Calculated properties

With DFT-PBE, we obtain for A15 Nb3Al (space group Pm-3n) a density of states within about 0.4 eV of the Fermi level of 1.280 states/eV per atom. With WC, we obtain for a Mn(Hf) center in HfTa2C3 (space group I4/mmm) (1 out of 5) a density of states within about 0.4 eV of the Fermi level of 0.327 states/eV per atom. Calculations on Y2Re4SiGeC2 (space group Amm2) with MACE-MPA-0 (machine-learned potential) (remark: doubtful: the cell and its end members may not have kept one structure) yield an energy of mixing from YRe2SiC and YRe2GeC in the Cmcm structure of -1.602 meV/atom. Calculations on an Au(Ni) center in Co3Ni2Si10 (space group R-3m) (Au doping level: 25%) with optB88-vdW yield a density of states within about 0.4 eV of the Fermi level of 0.265 states/eV per atom. Calculations on a Cl(O) center (next to 1 Fe and 3 In) in In2MnFeO6 (space group P-6m2) (Cl doping level: 16.7%) with HSEsol (remark: not the ground state) yield a net spin moment of the cell of 9.297 μB and a largest spin moment on one atom of 3.825 μB. Calculations on a (110)-oriented chalcopyrite magnesium silicon arsenide surface (space group I-42d) (film thickness 10.5 Å) with DFT-PBEsol yield an electron affinity of 4.31 eV. Calculations on a (110)-oriented L21 Co2MnSi surface (film thickness 7.9 Å) with SevenNet-l3i5 (machine-learned potential) yield a surface energy of 1.81 J/m². With DFT-PBEsol, we obtain for a (110)-oriented bct indium metal surface (film thickness 21.9 Å) (remark: doubtful) a density of states within about 0.2 eV of the Fermi level of 0.530 states/eV per atom.